DFT results

| Crystal | Symmetry | Case | Theory | Result |
|---|---|---|---|---|
| BaSrLa2Pt8 | Immm | on the lattice of BaSrLa2Au8 | DFT-r2SCAN | frequency of the lowest Γ-point optical mode (negative values denote imaginary frequencies) 29.41 cm⁻¹ |
| AlInTeS$_5$ | P1 | fixed InGaTeS$_5$ cell | DFT-r2SCAN | frequency of the lowest Γ-point optical mode (negative values denote imaginary frequencies) 45.48 cm⁻¹ |
| cubic hafnium(IV) nitride | - | uniaxial [110] strain of +3% | PET-MAD-S 1.6 (machine-learned potential) | frequency of the lowest Γ-point optical mode (negative values denote imaginary frequencies) 79.23 cm⁻¹ |
| LaNiAs | P6$_3$/mmc | - | DFT-PBEsol | frequency of the lowest Γ-point optical mode (negative values denote imaginary frequencies) 65.29 cm⁻¹ |
| Ni$_7$Al | I4/mmm | +1.5% biaxial strain in (100), no Poisson relaxation | EAM (force field) | frequency of the lowest Γ-point optical mode (negative values denote imaginary frequencies) 150.1 cm⁻¹ |
| WC-type molybdenum mononitride | - | - | DFT-PBEsol | frequency of the lowest Γ-point optical mode (negative values denote imaginary frequencies) 506.2 cm⁻¹ |
| PbZn$_4$Te$_2$Se$_3$ | Cm | - | DFT-PBEsol | frequency of the lowest Γ-point optical mode (negative values denote imaginary frequencies) 31.99 cm⁻¹; relative permittivity ε$_r$ (electronic contribution, averaged over directions) 9.051; directionally averaged long-wavelength refractive index 3.009 |
| Cs$_2$K$_2$ZnAs$_2$ | R$\bar{3}$m | - | SOGGA | frequency of the lowest Γ-point optical mode (negative values denote imaginary frequencies) 34.62 cm⁻¹ |
| perovskite gadolinium scandate | - | -3% axial strain along [001] at fixed cross-section | rigid-ion Morse (force field) | frequency of the lowest Γ-point optical mode (negative values denote imaginary frequencies) 71.48 cm⁻¹ |
| LuScIn$_4$S$_8$ | C2/m | -3% biaxial strain in (010), no Poisson relaxation | DFT-PBEsol | frequency of the lowest Γ-point optical mode (negative values denote imaginary frequencies) 41.82 cm⁻¹ |
| ZrFeRhGa | F$\bar{4}$3m | under an applied pressure of 3 GPa | PET-OMAD-S (machine-learned potential) | frequency of the lowest Γ-point optical mode (negative values denote imaginary frequencies) 193.7 cm⁻¹ |
| Ge$_2$Sn$_4$SiC | Amm2 | uniaxial [100] strain of -0.8% | PET-MAD-S 1.6 (machine-learned potential) | frequency of the lowest Γ-point optical mode (negative values denote imaginary frequencies) 44.50 cm⁻¹ |
| Cs$_2$Rb$_2$NaLi$_3$S$_4$ | Fmm2 | - | PET-OMat-S (machine-learned potential) | frequency of the lowest Γ-point optical mode (negative values denote imaginary frequencies) 56.96 cm⁻¹ |
| Cr$_2$Ni | Fmmm | fixed Nb$_2$Ni cell | HSEsol | frequency of the lowest Γ-point optical mode (negative values denote imaginary frequencies) -161.5 cm⁻¹ |
| TiMnCoGe | F$\bar{4}$3m | - | GAM | frequency of the lowest Γ-point optical mode (negative values denote imaginary frequencies) 258.7 cm⁻¹ |
| TiZrTa$_2$N$_4$ | Pmm2 | - | MACE-MPA-0 (machine-learned potential) | frequency of the lowest Γ-point optical mode (negative values denote imaginary frequencies) 112.9 cm⁻¹ |